Simulation summary

formula, space group, system, functional, remark, highest-frequency Γ mode without LO–TO splitting [cm⁻¹]
InGaSb2, P3m1, +2% biaxial strain in the (0001) plane, DFT-PBEsol, without LO-TO splitting, 198
LuScO₃, P3m1, "+2.4% biaxial strain parallel to (0001), zero out-of-plane strain", DFT-PBEsol, without LO-TO splitting, 534